At the ωB97M-V/SMD//B3LYP-D4 with 12 explicit outer waters plus a DLPNO-CCSD(T) correction found without them level, the aqueous acid–base equilibrium [Hf(OH)₄(H₂O)₂] ⇌ H⁺ + [Hf(OH)₅(H₂O)]⁻ (remark: the same calculation in ωB97M-V/SMD missed its lab check; the method's mean absolute error on like measurements is 1.9 log units) shows an acid ionization constant (pK_a) at 25 °C of 8.1. At the HSE06 on r2SCAN+rVV10 geometries level, ZrO₂ in the tetragonal P42/nmc phase (clamped to the polar phase's (111) plane at +1% biaxial strain, in its own lowest orientation) (remark: not checked against measurements) shows a computed band gap of 5.70 eV. At the r2SCAN+rVV10 level, butanal adsorbed on diamond(100)-(2×1), with one H on each dimer atom (coverage 0.99 per nm², intact) shows a q_ads (Bader, net) of -0.02 e and a shift in the local vacuum level above the surface upon adsorption of -0.17 eV. At the r2SCAN-D4//ωB97X-D3(BJ) level, the gas-phase ion-pair formation e⁻ + BMe(NH2)2 → BMe(NH2)⁺ + NH2⁻ + e⁻ (remark: not checked against measurements) shows a 0 K thermochemical limit for the reaction of 10.80 eV. According to RPBE//rev-vdW-DF2, the reaction Ir(acac)3* → Ir(acac)2* + acac* on Al/Ir-terminated IrAl(110) (acac: acetylacetonate) (remark: DFT didn't follow the whole path) has an E_TS relative to the gas-phase reactant of 2.42 eV. At the r2SCAN + spin-orbit coupling + Boltzmann transport with a constant mean free path level, AgTe₃ (Im3̄m) (r2SCAN structure) (remark: the same calculation in r2SCAN missed its lab check; without dispersion, so weakly bound layers or chains may lie too far apart; the lattice has imaginary phonons at 295 K in one or more functionals) shows an ordinary Hall coefficient R_0 in the weak-field limit at 295 K (negative for electron-like carriers) of 0.747 ×10⁻¹⁰ m³/C. According to CCSD(T)//PBE0-D3(BJ), the gas-phase reaction SiMe3(NMe2) + NH3 → SiMe3(NH2) + HNMe2 (remark: not checked against measurements; the barrier from the reactants' complex may be much higher) has an apparent enthalpy barrier of the single step at 298 K, relative to infinitely separated reactants of 133.3 kJ mol⁻¹. According to rev-vdW-DF2 with spin-orbit coupling, a 5-layer stack of WS2 in AbA CaC AbA BaB AbA stacking (sites lettered from the bottom, anions in capitals) (remark: not checked against measurements) has a conduction band edge at a fraction 0.53 of the path from Γ to K with respect to the vacuum level above the slab of -4.405 eV, a layer-projected weight of the conduction band minimum (CBM) on layer 1 from the bottom of 14 %, a layer-projected weight of the conduction band minimum (CBM) on layer 2 from the bottom of 44 %, a layer-projected weight of the conduction band minimum (CBM) on layer 3 from the bottom of 30 %, a layer-projected weight of the conduction band minimum (CBM) on layer 4 from the bottom of 8 % and a layer-projected weight of the conduction band minimum (CBM) on layer 5 from the bottom of 4 %. At the HSE06 on r2SCAN geometries level, an O atom (bonded to 1 In, 1 Ga and 1 Zn; to 1 In, 1 Ga and 2 Zn without the defect; 2.52 Å from the defect) at interstitial H (charge -1; as H on metal; nearest metals Zn at 1.7 Å, In at 1.9 Å, Zn at 3.0 Å, Ga at 3.3 Å and Ga at 3.5 Å) in amorphous InGaZnO₄ with a low mass density of 5.53 g cm⁻³ (remark: such values missed their lab check; a learned potential made the glass; usually not the lowest form at this charge; the sign means little, as η is near 1) shows a nuclear quadrupole coupling constant C_Q of ¹⁷O of -4.39 MHz. According to PW6B95-D3(BJ)//ωB97X-D3(BJ), the gas-phase oxidative addition IrCp(CO) + Si2H6 → Ir(SiH3)2Cp(CO) (remark: the same calculation in ωB97M-V missed its lab check on transition metals' reaction enthalpies; strong spin-orbit coupling is left out) has a ΔH_r(T = 298 K) of -339.2 kJ mol⁻¹. According to transition-state theory on r2SCAN+rVV10, the reaction MoO2Cl2 → MoO2Cl* + Cl* at a full inhibitor layer of acetic acid (bound by AcOH → C2H3O2* + H*; 3.2 per nm²), less one molecule per cell, on clean C54-TiSi₂(001) surface (1.57 nm² cell, gas at 10 Pa) (remark: not checked against measurements; the product can fall back, so it assumes a further step that takes 1 s; the slab has a lower form; with estimated vibrations) has a log10 of the site-normalized net reaction rate in s⁻¹ at 250 °C, with competing channels neglected of 3.9, a log10 of the site-normalized net reaction rate in s⁻¹ at 400 °C, with competing channels neglected of 3.2 and a log10 of the site-normalized net reaction rate in s⁻¹ at 550 °C, with competing channels neglected of 2.6. According to ωB97M-V/C-PCM//B3LYP-D4, the aqueous cleavage of the Si-N bond of Si(NH2)3-NHSi(NH2)3 (a cluster model of silicon nitride) by F⁻ (3 further explicit waters, etchant at 1 mol/L, associative path) (remark: this method missed its lab check) has a Gibbs free energy of association of the separated reactants into the reactant complex at 25 °C of 37.3 kJ mol⁻¹, a first transition-state free energy referenced to the reactants at infinite separation (silicon–fluorine bond formation, 25 °C) of 76.3 kJ mol⁻¹, a Gibbs free energy of the first intermediate (adduct) relative to the separated reactants at 25 °C of 53.7 kJ mol⁻¹, a Gibbs free energy change from the isolated reactants to the second transition state (hydrogen transfer) at 25 °C of 84.3 kJ mol⁻¹, a G(INT2, adduct) − G(separated reactants) at 25 °C of 73.4 kJ mol⁻¹ and a free energy of the third transition state (Si-N bond breaking) with respect to the isolated reactants at 25 °C of 82.5 kJ mol⁻¹.